Computed values

Calculations on Sn2STe3 [P2/m, monoclinic] with LAK yield a density of states within about 0.4 eV of the Fermi energy of 0.375 states/eV per atom.
Calculations on a sulfur-on-carbon substitution (SC) (site 2 of 2) in Hf2ZrC3 [Immm, orthorhombic] (on 1 of 15 sublattice sites) with GGA-PBE yield a density of states within about 0.4 eV of the Fermi energy of 0.161 states/eV per atom.